First-principles data

When Ti3Al5 (Fmm2) is calculated with PBEsol, the density of states within about 0.2 eV of the Fermi energy is 0.927 states/eV per atom, the arithmetic mean of the Voigt and Reuss shear moduli is 36.36 GPa, the isotropic Young's modulus in the Voigt–Reuss–Hill (VRH) scheme is 97.81 GPa, the ν$_H$ is 0.345, the aggregate compressional wave velocity V$_P$ is 6.540 km/s and the aggregate shear-wave velocity V$_S$ is 3.182 km/s.